{"compound": "interstitial H near SiO2 on polar Al0.25Ga0.75N faces", "system": "3.6 Å into the amorphous SiO2 from interface 2, the N face, (000-1), of Al0.25Ga0.75N against SiO2, bonded to 1 O at charge +1, bonded to 1 Ga at charge -1, Fermi level at the VBM of Al0.25Ga0.75N, against H2 molecules", "method": "HSE", "remark": "one site in one model; not checked against measurements", "ΔEf, charge state +1 [eV]": -2.99}
{"compound": "O vacancy near the interface of HfO2/SiO2 on Si(001) (model 2)", "system": "2.0 Å into the amorphous HfO2 from interface 3, the second interface of SiO2 with HfO2, at a site bonded to 3 Hf, Fermi level at the VBM of Si, against O2 molecules", "method": "HISS", "remark": "one site in one model; not checked against measurements", "ΔEf, charge state 0 [eV]": 6.90}
{"compound": "Ga vacancy near the HfO2/GaN(0001) interface", "system": "3.5 Å into the GaN from interface 1, the Ga face, (0001), of GaN against HfO2, at a site bonded to 4 N, Fermi level at the VBM of GaN, against α-Ga", "method": "HISS", "remark": "one site in one model; a broken-symmetry spin state; a hybrid's energy for a metal is a doubtful reference; not checked against measurements", "ΔEf, charge state 0 [eV]": 7.50}
{"compound": "Ir(MeCp) adsorbed on Ir(111) precovered with 3.7 N per nm²", "system": "1.61 nm² cell", "method": "rev-vdW-DF2", "remark": "this method missed its lab check on clean surfaces", "E_f [reference phases: Ir(s), CH4(g), H2(g)] [eV]": 5.29}
{"compound": "interstitial hydrogen near the interface of amorphous SiO2 on (-201) β-Ga2O3", "system": "5.9 Å into the amorphous SiO2 from interface 2, bonded to 1 O at charge +1, bonded to 1 Si at charge -1, Fermi level at the VBM of β-Ga2O3, against H2 molecules", "method": "r²SCAN", "remark": "one site in one model; not checked against measurements", "ΔEf, charge state 0 [eV]": 2.25}
{"compound": "CH3N(CH3)CH2C(CH2)O adsorbed on Ni/Si-terminated NiSi(010) (axes b < a < c)", "method": "r2SCAN+rVV10//rev-vdW-DF2", "remark": "the same calculation in rev-vdW-DF2 missed its lab check", "energy of formation from CH4(g), H2O(g), NH3(g) and H2(g) [eV]": 3.76}
{"compound": "Al(CH3CH(CH2)CH3)(CH2CHCH2) adsorbed at the (100) face of NiAl with Al termination", "method": "rev-vdW-DF2", "remark": "this method missed its lab check", "E_f [reference phases: Al(s), CH4(g), H2(g)] [eV]": 3.35}
{"compound": "near-interface oxygen vacancy in the a-Al2O3/SnO(001) stack", "system": "7.6 Å into the SnO from interface 2, at a site bonded to 4 Sn, Fermi level at the VBM of SnO, against O2 molecules", "method": "r2SCAN+rVV10", "remark": "one site in one model; not checked against measurements", "ΔEf, charge state +1 [eV]": 4.54, "ΔEf, charge state 0 [eV]": 4.31}
{"compound": "F interstitial in amorphous Ga-Zn-O (Ga:Zn = 2:1)", "system": "at a site where it rests at charge -1 as a fluoride ion, with F bonded to Zn at 1.97 Å, Ga at 2.09 Å, Fermi level at the conduction band minimum, against ½F2", "method": "HSE", "remark": "a learned potential made the glass; not checked against measurements; one site in one model; includes a lasting rearrangement of the glass", "ΔEf (charge -1) [eV]": -3.53}
{"compound": "AlH(CH3) on Al3Sc(111) (Al/Sc termination) precovered by N,N′-dimethylacetamidinate at 2.5 per nm²", "system": "2.03 nm² cell, Me-amd: N,N'-dimethylacetamidinate", "method": "r2SCAN+rVV10//rev-vdW-DF2", "remark": "the same calculation in rev-vdW-DF2 missed its lab check on clean surfaces", "formation energy referenced to solid aluminum and CH4 gas [eV]": -0.17}
{"compound": "substitutional chlorine impurity (Cl_O) in low-density (4.75 g cm⁻³) amorphous InGaZnO4", "system": "at an O site originally bonded to Zn at 2.06 Å, In at 2.07 Å, In at 2.09 Å, Fermi level at the conduction band minimum, against ½Cl2 and ½O2", "method": "HISS", "remark": "a learned potential made the glass; not checked against measurements; one site in one model; includes a lasting rearrangement of the glass", "ΔEf (charge +1) [eV]": 1.47}
{"compound": "Si-terminated HfSi(210) (lattice constants b < c < a) with adsorbed CHCHC(C)CHCH", "method": "r2SCAN+rVV10//rev-vdW-DF2", "remark": "the same calculation in rev-vdW-DF2 missed its lab check", "formation energy referenced to gas-phase CH4 and H2 [eV]": 7.88}
{"compound": "CH3CH2CH2CH on (110)-oriented tetragonal MoSi2 with a mixed Mo/Si terminating layer", "method": "rev-vdW-DF2", "remark": "this method missed its lab check", "formation energy referenced to gas-phase CH4 and H2 [eV]": 2.10}
{"compound": "Rh(CH2CHCH2) adsorbed on Al/Rh-terminated RhAl(110) precovered with 3.0 Cl per nm²", "system": "1.01 nm² cell", "method": "r2SCAN+rVV10//rev-vdW-DF2", "remark": "the same calculation in rev-vdW-DF2 missed its lab check on clean surfaces; the layer rearranges into a higher form than its reference, and a lower one may exist", "E_f [reference phases: Rh(s), CH4(g), H2(g)] [eV]": 3.18, "E_ads − E_ads(clean surface), positive if weaker [eV]": 0.03}
{"compound": "oxygen vacancy near the Si2N2O/Si(001) interface", "system": "0.3 Å into the amorphous Si2N2O from interface 1, at a site bonded to 2 Si, Fermi level at the VBM of Si, against O2 molecules", "method": "HISS", "remark": "one site in one model; includes a wider rearrangement of the stack; not checked against measurements", "ΔEf, charge state 0 [eV]": 5.53}
{"compound": "near-interface H interstitial in the m-HfO2(001)/a-SiO2 stack", "system": "0.2 Å into the amorphous SiO2 from interface 2, bonded to 1 O at charge +2, bonded to 1 Hf + 1 Si at charge -1, Fermi level at the VBM of monoclinic HfO2, against H2 molecules", "method": "r²SCAN", "remark": "one site in one model; not checked against measurements", "ΔEf, charge state +2 [eV]": -1.14, "ΔEf, charge state +1 [eV]": -2.12, "ΔEf, charge state -1 [eV]": 4.48}